Calculated properties

- GeLa2Se [P4/mmm, no. 123]: r2SCAN+rVV10 ρλ product along the least favorable axis 49.9 ×10⁻¹⁶ Ω m²
- CCe2Si2Tc2 [C2/m, no. 12]: r2SCAN ρλ product along the least favorable axis 63.9 ×10⁻¹⁶ Ω m²
- P2S3Sc6Sn [C2/m, no. 12]: r2SCAN ρλ product along the least favorable axis 28.2 ×10⁻¹⁶ Ω m²
- YRhZn [P-62m]: r2SCAN ρλ product along the least favorable axis 20.4 ×10⁻¹⁶ Ω m²
- Ca-Fe-Ir compound CaFeIr [Imma, no. 74]: r2SCAN ρλ product along the least favorable axis 18.0 ×10⁻¹⁶ Ω m²
- Y3PN5 [I4/mcm]: r2SCAN ρλ product along the least favorable axis 22.8 ×10⁻¹⁶ Ω m², transport spin polarization Pt -57 %
- Au3In2 [P-3m1]: r2SCAN ρλ product along the least favorable axis 15.0 ×10⁻¹⁶ Ω m²
- Y-Ni-Pt compound Y2NiPt [Pmn2_1, no. 31]: r2SCAN ρλ product along the least favorable axis 23.2 ×10⁻¹⁶ Ω m²
- Al3B4CdO12 [R32, no. 155]: r2SCAN ρλ product along the least favorable axis 728 ×10⁻¹⁶ Ω m², transport spin polarization Pt -100 %
- As2Se6Te [C2/m, no. 12]: r2SCAN+rVV10 ρλ product along the least favorable axis 27.3 ×10⁻¹⁶ Ω m²
- Ca3Ir2Ge4 [C2/m]: r2SCAN ρλ product along the least favorable axis 32.9 ×10⁻¹⁶ Ω m²
- Y8CAs3Se4 [R-3m]: r2SCAN ρλ product along the least favorable axis 25.3 ×10⁻¹⁶ Ω m²
- Ag2Nb3Se6Te [Amm2, no. 38]: r2SCAN ρλ product along the least favorable axis 91.2 ×10⁻¹⁶ Ω m²
- Mg-Au-Zn compound Mg2Au4Zn [C2/m, no. 12]: r2SCAN ρλ product along the least favorable axis 14.1 ×10⁻¹⁶ Ω m²
- Sr2Ga5Sn [Cmcm]: r2SCAN ρλ product along the least favorable axis 40.3 ×10⁻¹⁶ Ω m²
- Ir-Mn-Al compound Ir2MnAl [P4/mmm, no. 123]: r2SCAN ρλ product along the least favorable axis 14.6 ×10⁻¹⁶ Ω m²
- La2RhSi2 (lanthanum rhodium silicide) [C2/m, no. 12]: r2SCAN ρλ product along the least favorable axis 31.8 ×10⁻¹⁶ Ω m²
- La-Ni-Ir-Zn compound La3Ni2IrZn3 [P-62m, no. 189]: r2SCAN ρλ product along the least favorable axis 20.9 ×10⁻¹⁶ Ω m²
- YPd2Al [P63/mmc]: r2SCAN ρλ product along the least favorable axis 14.9 ×10⁻¹⁶ Ω m²
- YbPt(CO3)2 [P-1]: r2SCAN ρλ product along the least favorable axis 510 ×10⁻¹⁶ Ω m², transport spin polarization Pt 100 %
- La-Mg-Zn-Ga compound La4MgZn2Ga [R-3m, no. 166]: r2SCAN ρλ product along the least favorable axis 20.5 ×10⁻¹⁶ Ω m²
- V-Cr-Co compound V2CrCo3 [Cmmm, no. 65]: r2SCAN ρλ product along the least favorable axis 20.3 ×10⁻¹⁶ Ω m²
- ordered LaTe0.5S0.5 [R-3m, no. 166]: r2SCAN+rVV10 ρλ product along the least favorable axis 127 ×10⁻¹⁶ Ω m²
- Pr3Al4Si6 [P-3m1]: r2SCAN ρλ product along the least favorable axis 120 ×10⁻¹⁶ Ω m²